Q: What does r²SCAN+D4 give for the (110) face of O2 Te1 (P2_12_12_1)?
A: The IP is 6.33 eV.

Q: What does r²SCAN give for Al5 Ir2 Rh3 (R-3m)?
A: The modulus of rigidity is 116 GPa and the modulus of elasticity is 297 GPa.

Task: estimate the r²SCAN+rVV10 result for chalcopyrite InGaP2 (temperature: 300).
Answer: highest principal lattice thermal conductivity (LTC) at 300 K from an r2SCAN phonon BTE calculation 42.49 W/(m·K), isotopically pure average lattice thermal conductivity at 300 K (r2SCAN, BTE) 41.82 W/(m·K), four-phonon contribution to the total scattering rate of heat-carrying phonons at 300 K (BTE, r2SCAN) 18.2 %, phonon MFP at 50% of cumulative κL at 300 K from the Boltzmann transport equation with r2SCAN 506.5 nm, lattice contribution to the thermal conductivity along a at 300 K (Boltzmann transport, r2SCAN functional) 42.49 W/(m·K) and phonon thermal conductivity along b at 300 K from r²SCAN Boltzmann transport calculations 42.49 W/(m·K)

Q: What does r²SCAN give for delta-NH4Br (element: N, hole: whole)?
A: The E(first peak) − E(first inflection) is 0.5 eV.